Computed values

Within GGA-PBEsol, rock-salt yttrium nitride [Fm-3m, cubic] (remark: doubtful: the gap is so narrow that the bands may be crossed or inverted) is found to have a theoretical bandgap energy of 0.08 eV. In the lab, it shows a band gap of 1.5 eV. NbF4 [I4/mmm] (+2% biaxial strain in the (001) plane) was studied in HSE06+D3(BJ), where its cell volume per atom equals 13.9 A^3/atom.